Calculated properties

| Formula | Space group | Case | Theory | Remark | Result |
|---|---|---|---|---|---|
| a-Al<sub>3</sub>O<sub>3</sub>N | - | reaction Al-N + H2 → Al-H + H-N of one molecule with one Al-N bond, at the bond giving the lowest saddle point located | PBE0-D3(BJ) on r2SCAN+rVV10 geometries | barely checked against measurements; a learned potential made the glass; probably about 0.2 eV too low, to judge by coupled cluster on molecules; the search is unsure in glasses with a metal | reaction barrier measured from the molecule's most stable state beside the bond 0.58 eV |
| WO<sub>2</sub>Cl<sub>2</sub>(a) → WO<sub>2</sub>Cl(a) + Cl(a) on Si-terminated t-WSi<sub>2</sub>(112) predosed to a coverage of 7.2 H atoms/nm² | - | surface cell area 1.24 nm² | optB88-vdW//rev-vdW-DF2 | the same calculation in rev-vdW-DF2 missed its lab check on clean surfaces' barriers; the saddle has no imaginary mode on a rigid slab; the layer rearranges into a higher form than its reference, and a lower one may exist | transition-state energy relative to the gas-phase reactant -1.92 eV; transition-state energy relative to that on the clean surface, both referenced to the gas phase 0.31 eV |
| low-density amorphous InGaZnO<sub>4</sub> (4.75 g/cm³) | - | Ga atom (neighbours O at 1.81, 1.86, 1.87 and 1.89 Å; nearest metal Zn at 2.94 Å; 4.55 Å from the defect) at an O vacancy holding one H (charge 0; as H on metal; the missing O was bonded to 2 In and 1 Zn; nearest metals In at 2.1 Å, Zn at 2.5 Å, In at 2.5 Å, Zn at 2.6 Å and Zn at 3.7 Å) | LAK on r2SCAN geometries | not checked against measurements; a learned potential made the glass; the isotropic part lacks core polarization; this form is never the stable one in HSE06 | isotropic average Tr(A)/3 of the ⁶⁹Ga hyperfine tensor 78.2 MHz; principal value of A(⁶⁹Ga) with the smallest magnitude 73.7 MHz; ⁶⁹Ga hyperfine principal value (intermediate in magnitude) 74.1 MHz; principal value of A(⁶⁹Ga) with the largest magnitude 86.9 MHz |
| Ca/Sn co-doped rocksalt GaN with 4.17% Ca and 4.17% Sn on the cation sites | - | 0 GPa, Ga<sub>44</sub>Ca<sub>2</sub>Sn<sub>2</sub>N<sub>48</sub> quasirandom supercell, single configuration | r2SCAN | the same calculation in r2SCAN+rVV10 missed its lab check | energy difference from the wurtzite phase, E − E<sub>wurtzite</sub> 836.8 meV per formula unit |
| SiH<sub>3</sub>N(CH<sub>3</sub>)<sub>2</sub>* → N(CH<sub>3</sub>)<sub>2</sub>* + SiH<sub>3</sub>* on PF<sub>3</sub>-precovered (4.3 nm⁻²) Co/Si-terminated CoSi(100) | - | surface cell area 1.17 nm² | harmonic transition-state theory on r2SCAN+rVV10//rev-vdW-DF2 | the same calculation in rev-vdW-DF2 missed its lab check on clean surfaces' barriers; only an estimate, as no saddle converged; the slab's lower magnetic state isn't used; may be too fast, as any rise to the separated fragments isn't counted | log10 γ (reaction probability per gas-phase collision with the surface, no blocking by the layer, 300 °C) -11.7 |
| NH<sub>4</sub>⁺-assisted Ge–Si cleavage by aqueous HF<sub>2</sub>⁻ in the GeH(SiH<sub>3</sub>)<sub>2</sub>-SiH<sub>3</sub> model of SiGe | - | 3 additional explicit water molecules, 1 M preassociated etchant, direct pathway without adduct formation | r2SCAN-D4/SMD//B3LYP-D4 | this method missed its lab check; ωB97M-V's barriers for Ge and SiGe are far above those from measured etch rates | maximum Gibbs energy rise from the reactants or any minimum to a later transition state at 25 °C 173.2 kJ/mol; log10 of the Eyring rate constant per bond (s⁻¹) at 25 °C and 1 M preassociated etchant -17.6 |
| 4H-SiC | P63mc | Sc on Si's site next to vanadium (V, which isn't a vacancy) on Si's site, on the quasi-cubic site of Si and the quasi-cubic site of Si, net spin 0 μB at charge 0 and 1 μB at charge -1, in a metastable form at charge 0 | r2SCAN + one-dimensional multiphonon theory with HSE06 coupling | other routes probably dominate; such values missed their lab check badly, and real capture can be far faster | direct multiphonon electron capture cross-section at 300 K, charge state 0 9.8e-19 cm²; hole trapping cross-section at 300 K, direct multiphonon mechanism, trap charge -1 before capture 1.3e-20 cm² |
| pristine molybdenum (110) substrate | - | intact adsorbed tBuNH2, surface concentration Γ = 0.89 nm⁻² | r2SCAN on r2SCAN+rVV10 geometries | - | work function after adsorption 3.48 eV |
| reaction AlFI* → AlF* + I* on Al-terminated D023-ZrAl<sub>3</sub>(110) | - | - | rev-vdW-DF2 | this method missed its lab check | activation energy from the adsorbed reactant 0.14 eV |
| a-InGaZnO (In:Ga:Zn = 1:3:6) with one O atom replaced by F | - | site: O, original bonds: O–Ga 1.82 Å, O–Ga 1.90 Å, O–Zn 2.02 Å | HSE06 (relaxed in HSE06) | a learned potential made the glass; not checked against measurements; one site in one model | Fermi level, counted upwards from the conduction band minimum, at which the ion takes two electrons and parts into a neutral O vacancy and a distant ion (charge +1) -0.08 eV |
| gaseous GaC9H24N5, the monomer of Ga2(C5H12N3)2(NMe2)4 (C5H12N3 has SMILES CN(C)C(=[N-])N(C)C) | - | from the crystal with space group P-1, 2 formula units per primitive cell, hypothetical packing copied from the Al analogue, an ordered model of a disordered crystal | rev-vdW-DF2 | - | dipole moment 2.50 D |
| diamond-cubic Ge | Fd-3m | Si on Ge's site next to interstitial H, at the measured lattice, charge 0, spin 1/2, about C3v symmetry, nucleus: H with 1 Si at 1.59 Å and 1 Ge at 1.74 Å, part of the defect, 1.74 Å from the atom with the most spin | DD-PBE0 on HSE06 geometries | this charge is never the stable one; probably depends on the cell's size | ¹H isotropic hyperfine coupling constant -19.4 MHz; ¹H dipolar hyperfine coupling T (A∥ = a<sub>iso</sub> + 2T) 7.02 MHz; net spin within the atom's Voronoi cell 0.049 electrons |
| HZO | Pc | vacancy on the Hf sublattice, N↑ − N↓ equivalent to 1 μB at q = -1 and 0 μB at q = -2 | DD-r2SCAN | - | (-/2-) level relative to the valence band maximum 2.25 eV; (-/2-) level's depth below the conduction band minimum 4.09 eV |
| V_O near the SiO<sub>2</sub>/Si<sub>0.75</sub>Ge<sub>0.25</sub>(001) interface, Si<sub>0.75</sub>Ge<sub>0.25</sub> strained to Si | - | 5.7 Å into the amorphous SiO2 from interface 1, total charge +1, reaction: Si-H-Si → Si-Si + H on a nearby anion | r2SCAN + transition-state theory with a kT/h prefactor | one path at one site in one model; not checked against measurements | order of magnitude, log10(k/s⁻¹), of the forward rate with zero-point vibrational energy correction at 125 °C -17.5; order of magnitude, log10(k/s⁻¹), of the forward rate with zero-point vibrational energy correction at 400 °C -4.8 |
| cubic MgSe<sub>4</sub>Zn<sub>3</sub> | P-43m | Pt atom occupying a Zn lattice site, ordered alloy | r2SCAN | - | d<sub>min</sub>(Pt–Se), q = 0 2.49 Å; distance of the Pt atom from the lattice site, charge 0 0.27 Å; d<sub>min</sub>(Pt–Se), q = -1 2.44 Å; distance of the Pt atom from the lattice site, charge -1 0.76 Å; d<sub>min</sub>(Pt–Se), q = -2 2.43 Å; distance of the Pt atom from the lattice site, charge -2 1.06 Å |
| Si<sub>3</sub>N<sub>4</sub>/Si(001) interface | - | Si atom (bonded to 1 N at 1.63 Å, 1 H at 1.83 Å and 2 Si at 2.41 to 2.48 Å; bonded to the added H; 0.6 Å into the Si from the interface) at interstitial H (charge +1; 2.2 Å into the Si from the interface) in a stack | HSE06 ΔSCF | atoms' shifts narrowly missed their lab check; one small model of the interface; the frozen core made Si's shifts 12% too large in test molecules | Si 2p core-level shift relative to the same atom in the defect-free structure 1.13 eV |
| a-InGaO (In:Ga = 3:1) | - | Ga atom (bonded to 5 O at 1.88 to 1.99 Å), defect-free quenched configuration #8 | r2SCAN | such values missed their lab check; a learned potential made the glass; the sign means little, as η is near 1 | quadrupole interaction constant C_Q of the ⁷¹Ga nucleus 14.1 MHz; asymmetry parameter of the nuclear quadrupole interaction 0.94 |
| silicon-I | - | As–As complex (As<sub>Si</sub>–As<sub>Si</sub>), N↑ − N↓ equivalent to 0 μB at q = +2 and 1 μB at q = +1 | DD-r2SCAN | the pair isn't bound at some charges | configuration-coordinate difference ΔQ between the q = +2 and q = +1 equilibrium geometries 1.91 amu^½ Å; maximum displacement of any atom between the q = +2 and q = +1 geometries 0.12 Å |
| hydroxylated monoclinic HfO2(-111), with 2.3 terminal OH and 2.3 bridging OH per nm² | - | band of the O-H stretch of OH bonded to Hf (one mode per cell) at the reacting site before the step O-H* + TiCl4 → O-TiCl3* + HCl, 1.3 nm² cell | PBEsol | not checked against measurements | IR band intensity per simulation cell (electric field along the surface normal) 11 km/mol |
| hexagonal La2O3 | P-3m1 | Sb on La's site, net spin 1 μB at charge -1 and 0 μB at charge -2, in a metastable form at charge -1 | HISS | one charge is never the lowest (negative U); the host also self-traps holes; such barriers missed their lab check, and real ones can be far lower | Marcus barrier for valence-band hole capture by the -2 charge state 1.62 eV |
| gaseous SbHF | - | name: fluorohydridoantimony | binary-encounter-Bethe (BEB) theory on G0W0 levels//ωB97X-D3(BJ) | not checked against measurements | total electron-impact ionization cross section at 10 eV 0.160 Å²; total electron-impact ionization cross section at 12 eV 0.527 Å²; total electron-impact ionization cross section at 15 eV 1.25 Å²; total electron-impact ionization cross section at 20 eV 2.60 Å²; total electron-impact ionization cross section at 30 eV 4.41 Å²; total electron-impact ionization cross section at 50 eV 5.71 Å² |
| V_O+H near the SiO<sub>2</sub>/relaxed Si<sub>0.25</sub>Ge<sub>0.75</sub>(001) interface | - | d<sub>int</sub> = 0.0 Å (in a-SiO<sub>2</sub>, from interface #1) | HSE06 | one site in one model; this method missed its lab check | +1/-1 CTL relative to the Si<sub>0.25</sub>Ge<sub>0.75</sub> VBM 0.32 eV |
| polar orthorhombic (Pca21) Hf0.5Zr0.5O2 with Sr on 3.12% of the cation sites and compensating vacancies on 1.56% of the O sites | - | (001) film at 0% biaxial strain, one quasi-random Zr16Hf15SrO63 cell, uniform polarization reversal with the polar and spacer layers swapping roles | PBEsol | not checked against measurements | energy barrier to polarisation reversal, ΔE<sub>b</sub> 56.0 meV per formula unit; energy of the switched state relative to the initial state, with the dopant sites unchanged 19.7 meV per formula unit; spontaneous polarisation along c, taken as half the switched charge 49.7 μC/cm² |
| diffusion of the interstitial O along the Σ3 (112)[1-10] symmetric tilt grain boundary in fluorite CoSi2 | - | - | r2SCAN | not checked against measurements | migration energy barrier in the [1-10] direction 0.70 eV; migration energy barrier in the [11-1] direction 2.06 eV; lowest activation energy for migration along the boundary minus that in the bulk -0.45 eV; migration barrier in the easiest direction minus the bulk's, plus the segregation energy -1.73 eV |